DFT results

S2SeZn3 (P3m1), (0001)-plane biaxial strain: +1.2% | HSE06@PBE | calculated smallest direct gap: 2.538 eV
MgZn2Te3 (P-4m2), +4.5% shear strain between [100] and [001] | HSE06@PBE | calculated band gap: 2.27 eV